Compound; Case; Method; Remark; Result
diffusive transport of zirconium along the Σ3[11̄0](111) symmetric tilt GB in aluminum (fcc); -; RPBE; the same calculation in r2SCAN missed its lab check; "energy of Zr in the substitutional position above its ground-state configuration there 0.00 eV; ΔE(Zr_Al–V_Al) vs. the lowest-energy Zr configuration there 0.49 eV"
glassy CaMgSi₂O₆; one He atom, at one cell's bottleneck, in a ring of 2 Mg, 3 Si and 5 O atoms, centred 1.86 Å from the nearest atom of the undisturbed glass, closest contact He to O 2.12 Å; PBE0-D3(BJ) on r²SCAN+rVV10 geometries; "not checked against measurements; a learned potential made the glass"; "ETS − E_gas for permeation (TS: highest point of the easiest path through the glass, gas: free-gas reference state) 1.04 eV; energy barrier for diffusion along the easiest path through the glass (highest point minus lowest-energy site) 0.94 eV"